First-principles data

compound & symmetry & system & method & remark & result \\
\hline
NbMo3S8 & Pmm2 & +1.5% uniaxial strain along [001] & GFN1-xTB (tight binding) & doubtful: it relaxed to a cell whose proportions differ from the given one's by over 8% & cell volume per atom 17.5 Å³ per atom \\
PbHgS2 & P3m1 & - & GGA-PBE & - & ρ_calc 6.251 g/cm³; mean nearest-neighbor separation 2.661 Å; cell length a 4.273 Å; cell parameter along the c axis 7.928 Å; ⟨dNN⟩ (Hg site, 4-fold coordination) 2.607 Å \\
LaNi2Sn7Tm2 & Cmmm & - & GGA-PBE & - & formation energy from the elements -0.47 eV/atom \\
1T-PtSe2 & P-3m1 & +1.2% uniaxial strain along [1-100] & PBE+D3(BJ) & - & density of states within about 0.2 eV of the Fermi energy 0.233 states/eV per atom; strain energy Es 1.177 meV atom⁻¹; longitudinal stress in uniaxial tension (+) or compression (−) 1.630 GPa \\